* gas-phase reaction SnH2I2 → SnHI2 + H: a collision-limit estimate on CCSD(T)//PBE0-D3(BJ) (remark: not checked against measurements) upper-bound log10 k(p→∞) at 200 °C, with k in s⁻¹ -15.0, upper-bound log10 k(p→∞) at 300 °C, with k in s⁻¹ -9.4, upper-bound log10 k(p→∞) at 400 °C, with k in s⁻¹ -5.5